Within DFT (LDA), LiAg2Ge (space group Fm-3m) (on the lattice of LiCu2Ge) is found to have a density of states within about 0.2 eV of the Fermi energy of 0.194 states/eV per atom and a mean Fermi velocity ⟨vF⟩ of 12.75 10⁵ m/s. Within DFT-PBEsol, C15 YIr2 (space group Fd-3m) is found to have a room-temperature resistivity of 73 μΩ-cm.